Computed values

Mg2CaLi (P4/mmm) by PBEsol => lowest ω_opt(Γ) (< 0 if imaginary) 153.5 cm-1
Ru2MoNb (P4/mmm), -0.75% isotropic strain within the (100) plane by PET-OMAD-S (machine-learned potential) => lowest ω_opt(Γ) (< 0 if imaginary) 99.44 cm-1
B20 CoGe by PBE => lowest ω_opt(Γ) (< 0 if imaginary) 135.9 cm-1
ZnCdO2 (P3m1), (0001) biaxial strain, ε_∥ = +2.25%, ε_⊥ = 0 by PBE => lowest ω_opt(Γ) (< 0 if imaginary) 72.85 cm-1
InBiO2S (I4mm) by SevenNet-l3i5 (machine-learned potential) => lowest ω_opt(Γ) (< 0 if imaginary) -81.94 cm-1
ZrO2 (P4_2/nmc), +1% uniaxial deformation along [110], cell otherwise fixed by PBE => lowest ω_opt(Γ) (< 0 if imaginary) 56.34 cm-1
NbP (I4_1md), -2% isotropic strain within the (001) plane by PBE => lowest ω_opt(Γ) (< 0 if imaginary) 181.8 cm-1
GeTiCSn (P3m1) by PET-OMat-S (machine-learned potential) => lowest ω_opt(Γ) (< 0 if imaginary) 60.20 cm-1
Nb2VCN2 (Immm) by MACE-MPA-0 (machine-learned potential) => lowest ω_opt(Γ) (< 0 if imaginary) 55.52 cm-1
CdZnSeTe (P3m1), +1.6% uniaxial strain along [11-20] by PBEsol => lowest ω_opt(Γ) (< 0 if imaginary) 36.82 cm-1
Al2SeS, freestanding sheet by PBE => lowest ω_opt(Γ) (< 0 if imaginary) 71.81 cm-1
MoN2 (P6_3/mmc) by PBE => lowest ω_opt(Γ) (< 0 if imaginary) 159.7 cm-1